DFT results

Q: What does PET-OMat-S (machine-learned potential) give for tetragonal PbSi₃ (P-4m2)?
A: The volume is 25.0 Å³ per atom.

Task: estimate the DFT-r2SCAN result for Ru2Ni2SiGe (P3m1) (at 2.5 GPa).
Answer: density of states within about 0.2 eV of the Fermi level 0.599 states/eV per atom

Task: estimate the DFT-PBE result for tetragonal CoNiAl₂ (P4/mmm).
Answer: net moment 0.14 μB per atom

Q: What does vdW-DF-cx give for Sr3ZrSn2O9 (Pmm2) (remark: doubtful)?
A: The volume is 13.9 Å³ per atom.